Calculated properties

An O atom (bonded to 2 In and 1 Ga; 3.97 Å from the defect) at interstitial H (charge -1; as H on metal; nearest metals Ga at 1.6 Å, Zn at 2.0 Å, Zn at 2.4 Å, Ga at 3.1 Å and Zn at 3.1 Å) in amorphous InGaZnO4 (cooled at 3 K/ps) was studied in HSE06 on r2SCAN geometries (remark: such values missed their lab check; a learned potential made the glass; usually not the lowest form at this charge), where its electric quadrupole coupling constant C_Q of the O-17 nucleus equals -5.35 MHz.